Computed values

compound	space group	case	theory	remark	principal ¹¹B hyperfine coupling constant of smallest magnitude [MHz]	middle ¹¹B hyperfine tensor eigenvalue (ordered by magnitude) [MHz]	largest-magnitude principal value of A(¹¹B) [MHz]	core spin-polarisation contribution to the ¹¹B Fermi contact term [MHz]
low quartz (SiO2)	-	B–As defect pair (B_Si–As_Si), charge -1, spin 1/2, about C1 symmetry, nucleus: B with 4 O at 1.45 to 1.49 Å, part of the defect, 2.9 Å from the atom with the most spin	HSE06	this charge is never the stable one; in a test radical the isotropic part was over 25% off the all-electron value	-3.81	-8.66	-9.86	0.40
zincblende BN	-	nitrogen–boron divacancy (V_N–V_B), charge +1, spin 1/2, about Cs symmetry, nucleus: B with 4 N at 1.50 to 1.60 Å, 3.04 Å from the atom with the most spin, mean of 2 alike	HSE06	in a test radical the isotropic part was over 25% off the all-electron value	-2.12	-3.76	-4.44	0.37
hexagonal GaN	-	vacancy–B defect pair (V_Ga–B_Ga), charge -2, spin 1/2, about C1 symmetry, nucleus: B with 4 N at 1.60 to 1.66 Å, part of the defect, 1.6 Å from the atom with the most spin	HSE06	in a test radical the isotropic part was over 25% off the all-electron value	-17.1	-25.3	-26.2	2.32
β-Si3N4	P63/m	vacancy–B defect pair (V_N–B_Si), charge -1, spin 1/2, on the N site with 3 Si at a mean 1.73 Å, about Cs symmetry, nucleus: B with 3 N at 1.47 to 1.50 Å, part of the defect, 3.37 Å from the atom with the most spin	HSE06	this charge is never the stable one; in a test radical the isotropic part was over 25% off the all-electron value	-0.33	-0.88	1.70	-0.18
4H-SiC	P63mc	B–B defect pair (B_C–B_C), 4H polytype, charge +1, spin 1/2, on the quasi-cubic site of C and the quasi-cubic site of C, about C1 symmetry, nucleus: B with 4 Si at 1.94 to 2.12 Å, part of the defect, 2.68 Å from the atom with the most spin	HSE06	probably depends on the cell's size; in a test radical the isotropic part was over 25% off the all-electron value	0.07	-2.63	22.9	-8.56
HfSiO4	I41/amd	B on the Si site, charge 0, spin 1/2, about Cs symmetry, nucleus: B with 4 O at 1.45 to 1.63 Å, part of the defect, 1.63 Å from the atom with the most spin	HSE06	in a test radical the isotropic part was over 25% off the all-electron value	-7.69	-15.9	-16.6	1.60
diamond cubic Si	-	Pt–B defect pair (Pt_Si–B_Si), charge 0, spin 1/2, about C3v symmetry, nucleus: B with 3 Si at 2.06 to 2.07 Å and 1 Pt at 2.16 Å, part of the defect and with the most spin	HSE06	in a test radical the isotropic part was over 25% off the all-electron value	7.51	7.51	57.0	-23.1